## cubic IrPdCuAl (F$\bar{4}$3m), +1% strain applied along the [110] axis
GAM results
density of states N(E) averaged over approximately E$_{F}$ ± 0.2 eV: 0.381 states/eV per atom
mean carrier speed at the Fermi energy: 5.309 10⁵ m/s
energy relative to the unstrained structure: 0.944 meV atom⁻¹
σ (uniaxial, tension positive): 2.387 GPa

## trigonal AlSnO$_{3}$ (P$\bar{3}$1m)
DFT-PBEsol results
computed bandgap: 1.99 eV

## tetragonal CdZnPb$_{2}$Sb$_{4}$ (I$\bar{4}$)
DFT-HSE06 results
volume: 34.8 Å^3/atom

## FeCd2Ag (P4/mmm), +3% biaxial strain in the (001) plane, other dimensions held
HSE12s results
density of states N(E) averaged over approximately E$_{F}$ ± 0.2 eV: 0.302 states/eV per atom
spin polarization near the Fermi level: -26.41 %
largest local spin magnetic moment μ$_{spin}$: 3.679 μB

## Hf2RhAu (P4/mmm)
DFT-HSE06 results
computed bandgap: 0.00 eV

## monoclinic Ag$_{2}$MgSnS$_{3}$Se (Cm)
DFT-HSE06 results
formation enthalpy: -0.63 eV per atom

## Zn6TiO8 (Fm-3m)
r2SCAN+D3(BJ) results
volume: 10.2 Å^3/atom

## tetragonal Fr$_{2}$AgCl$_{5}$ (P4/mmm)
DFT-PBEsol results
bulk modulus: 12 GPa